First-principles data

A Zn atom (neighbours O at 1.85, 1.85 and 2.06 Å; nearest metal Zn at 3.15 Å; 3.97 Å from the defect) at interstitial H (charge +1; as a hydroxyl; nearest metals Zn at 2.7 Å, Zn at 2.7 Å, Zn at 2.7 Å, Zn at 3.5 Å and In at 3.8 Å) in amorphous InGaZnO4 of low density (5.24 g/cm³) was studied in DFT-r2SCAN (remark: not checked against measurements; a learned potential made the glass; without the cell's charged background, about 0.2 eV higher per unit of positive charge; with the core hole its sign may differ), where its initial-state Zn 1s core-level shift (CLS) from the mean Zn binding energy in the defect-free film equals 0.48 eV and its Zn 1s binding energy shift without final-state effects, relative to the same atom in the absence of the defect equals 0.60 eV.